1. NiMn₅O₁₂ [C2/m, no. 12]: r2SCAN+U+rVV10 other spins edge below the valence band top 0.20 eV, other spins edge above the conduction band bottom 0.32 eV
2. NiCO4 [P21]: r2SCAN+U bulk modulus 76 GPa
3. SrCuTeO₆ [P312, no. 149]: r2SCAN gap slope with pressure -3.3 meV/GPa, computed gap slope with log volume 0.31 eV, computed least direct gap slope with log volume -0.10 eV, log moment slope with log volume 0.30, hydrostatic bulk modulus 94.6 GPa
4. Y2BiSb [I41/amd]: r2SCAN+rVV10 formation energy -1.27 eV/atom
5. YCu₂Te₃ [C2/m, no. 12]: r2SCAN+rVV10 states at the Fermi level per eV per atom of its element (Y 4d) 0.21, states at the Fermi level per eV per atom of its element (Cu 3d) 0.28, states at the Fermi level per eV per atom of its element (Te 5s) 0.009, states at the Fermi level per eV per atom of its element (Te 5p) 0.55
6. Rb₂SrNpTe₄ [P2/m, no. 10]: r2SCAN+rVV10 electron density of states mass 6.9 m_e, effective density of conduction states at 300 K 4.6e+20 per cm³, distance to the next conduction band of its spin 0.00 eV, hole mass 1.1 m_e, hole density of states mass 1.9 m_e, effective density of valence states at 300 K 6.5e+19 per cm³
7. Ba6Au5Ge [Cmmm]: r2SCAN volume 32.1 Å³/atom
8. Hf₃Zr₃CoGa₂ [P6̄2m, no. 189]: r2SCAN electrons per atom (filled shells, Hf 5d) 3.0, band centre from the Fermi level (filled shells, Hf 5d) -1.71 eV, electrons per atom (filled shells, Zr 4d) 3.1, band centre from the Fermi level (filled shells, Zr 4d) -1.43 eV, electrons per atom (filled shells, Co 3d) 7.9, band centre from the Fermi level (filled shells, Co 3d) -2.12 eV